First-principles data

In the lab, unstrained YN (Fm-3m) shows a band gap of 1.5 eV.
Task: estimate the GW (G₀W₀@r2SCAN) result for rock-salt YN in Fm-3m (-0.5% biaxial strain in the (111) plane).
Answer: calculated E_gap 0.78 eV

Task: estimate the HSE result for Ta7In in Cmmm, no. 65 (at 3 GPa).
Answer: electronic density of states near the Fermi level (within about 0.2 eV) 0.575 states/eV per atom